{"formula": "palladium grain-boundary diffusion along the CSL Σ5 (310)[001] symmetric tilt boundary in face-centred cubic gold", "xc": "RPBE", "remark": "the same calculation in r2SCAN missed its lab check", "energy of substitutional Pd relative to the lowest-energy Pd configuration there [eV]": 0.00, "energy of the Pd–vacancy complex on Au sites above the most stable Pd configuration there [eV]": 0.14}